First-principles data

At the PBEsol+DMFT level, W$_{3}$MoCr$_{2}$ in P4/mmm shows a largest paramagnetic-state d-shell local moment at long times of 0.142 μ_B, a largest instantaneous d-shell magnetic moment of 1.825 μ_B and a quasiparticle mass enhancement factor m*/m$_{b}$ of 1.123.

At the r²SCAN level, Bi substituting for Hf in ScHfN2 in P4/mmm (1 in 8) shows a unit-cell edge length a of 3.220 Å, a unit cell dimension c of 4.537 Å, a mean dopant-site bond length (CN = 6) of 2.388 Å and a per-atom volume change ΔV/V$_{0}$ of 2.990 %.

According to PBEsol+DMFT, the (110) surface of MoMn2Ga in Fm-3m (8.2 Å film) has a largest paramagnetic-state d-shell local moment at long times of 3.425 μ_B and a largest instantaneous d-shell magnetic moment of 3.610 μ_B.

At the optB86b-vdW level, HfSnPtSe6 in R3 shows a calculated energy band gap of 0.65 eV.

At the HSE level, a (100) film of BaCoNiP$_{2}$ (about 8 Å thick, with Sr for the outermost Ba) shows a calculated energy band gap of 0.00 eV.

At the r2SCAN+SOC level, Au$_{3}$Ag$_{2}$In$_{3}$ in C2/m shows a density of states within about 0.4 eV of the Fermi energy of 0.293 states/eV per atom.

At the optB88-vdW level, a P-on-S substitution (site 2 of 3) in Ge$_{2}$S$_{3}$Se in Cm (5.56% P) shows a net spin magnetic moment per cell of 1 μ_B and a largest on-site spin moment of 0.330 μ_B.

According to r2SCAN+D3(BJ), Cu substituting for Cd (site 3 of 3) in MgCd5S6 in R3 (1 in 20) has a substitution energy E$_{sub}$ of 1.95 eV.